Formula & Case & Functional & Remark & Quadrupole coupling C_Q of ⁶⁷Zn [MHz] \\
\hline
a-InGaZnO (In:Ga:Zn = 2:1:3) & Zn atom (bonded to 4 O and 1 H; to 5 O without the defect; 1.99 Å from the defect) at an O vacancy holding two H (charge 0; as two H on metals; the missing O was bonded to 3 In and 1 Zn; nearest metals In at 2.0 Å, Zn at 2.3 Å, In at 2.5 Å, In at 2.5 Å and Zn at 2.6 Å) & LAK on r2SCAN geometries & such values missed their lab check; a learned potential made the glass & -15.6 \\